[DFT-PBE] NiPt (space group R-3m), non-spin-polarized (remark: doubtful: it includes the strain energy of another functional's geometry): energy with respect to the ferromagnetically initialized state = 73.46 meV per Ni atom
[MACE-MPA-0 (machine-learned potential)] wurtzite aluminum arsenide (space group P63mc): elastic stiffness constant C44 = 29.13 GPa, Poisson's ratio (Voigt–Reuss–Hill average) = 0.323, Vickers hardness predicted by an empirical model = 5.206 GPa, longitudinal wave speed cL in a polycrystal = 6.047 km s⁻¹, aggregate shear-wave velocity VS = 3.095 km s⁻¹, elastic-constant Debye temperature TD = 360.3 K; vs observed: AlAs (F-43m): longitudinal speed of sound = 5.7 km/s (approximate, derived from GaAs/AlAs superlattice line frequencies with elastic model, along growth axis, Raman folded acoustic phonons); AlAs (cubic, F-43m): Debye temperature = 417 K (300 K); AlAs (sphalerite, F-43m): microindentation hardness = 5 GPa (50 g load); AlAs (zincblende, F-43m): Poisson's ratio = 0.3
[DFT-PBEsol] Li2MnCl4 (space group Fmmm) (remark: doubtful: it includes the strain energy of another functional's geometry): E_form = -1.64 eV atom⁻¹
[r2SCAN+D3(BJ)] Na5PF2 (space group P4/mmm), under 6 GPa pressure: theoretical bandgap energy = 0.00 eV
[PBE+D3(BJ)] AuInS2 (space group P3m1): density of states within about 0.2 eV of the Fermi energy = 0.187 states/eV per atom, mean Fermi velocity ⟨vF⟩ = 3.858 10⁵ m/s
[GFN1-xTB (tight binding)] Al4PAs3 (space group P-4m2) (remark: without LO-TO splitting): top zone-centre optical mode = 408 cm^-1
[DFT-PBE] CoPd2Ni3 (space group Amm2), (001) plane strained biaxially by -2.4%: largest Pd–ligand distance in the first coordination shell = 2.682 Å, strain component in the direction normal to (001) = 3.200 %
[DFT-PBE] L12 TiPt3 (space group Pm-3m): lowest q = 0 optical phonon frequency ν_opt (minus sign if imaginary) = 101.3 cm^-1
[DFT-r2SCAN] Pd4Au3Ag2Sn3 (space group P-3m1): density of states within about 0.4 eV of the Fermi energy = 0.376 states/eV per atom
[DFT-r2SCAN] Y3Sc2InN6 (space group P3m1): bulk modulus = 183 GPa
[PET-OMat-S (machine-learned potential)] CoPtSi2 (space group P21): E_form = -0.44 eV atom⁻¹
[DFT-PBEsol] NaTaSe3 (space group R3c) (remark: doubtful): static dielectric constant κ = 77.8